First-principles data

3R delafossite CuYO2 by DFT-HSE06 → calculated E_gap 3.9 eV [expt.: CuYO2 (phase not stated): optical gap = 3.5 eV]
Ga6Y in P4/nbm by DFT-PBE → E_form -0.3 eV atom⁻¹
Zn4LiP3 in I-4m2 by DFT-HSE06 → calculated smallest direct gap 0.99 eV
CsFeO2 in Ima2 by r²SCAN+rVV10 → E_form -1.8 eV atom⁻¹
SnMn2KO6 in Ama2 by r²SCAN+rVV10 → D_calc 4.01 g/cm^3, decomposition energy (negative if stable) 87 meV per atom, cohesion energy 4.83 eV atom⁻¹
Ag2Ca3Si4 in Pbam by DFT-r2SCAN → D_calc 3.82 g/cm^3, decomposition energy (negative if stable) 24 meV per atom, cohesion energy 3.87 eV atom⁻¹, electronic density of states at the Fermi level N(EF) 0.25 per eV per atom
(NS2Cl4)2(SO4) in P1 by r²SCAN+D3 → average volume per atom 22 Å³ per atom
MgPH2Cl in Pmm2 by DFT-r2SCAN → E_form -0.8 eV atom⁻¹
ReSrF6 in Fm-3m by DFT-r2SCAN → maximum on-site magnetic moment 1.49 μB, volume magnetization μ0M 0.00 T, energy of the lowest non-ferromagnetic order relative to the ferromagnetic state -1 meV per magnetic atom
KCuSe in P4/nmm by DFT-HSE06 → E_form -0.8 eV atom⁻¹
Cr2InAgTe4 in I-42m by r²SCAN+rVV10 → average volume per atom 32 Å³ per atom
Fe2K3Cl9 in P-3m1 by r²SCAN+U+rVV10 → E_form -1.6 eV atom⁻¹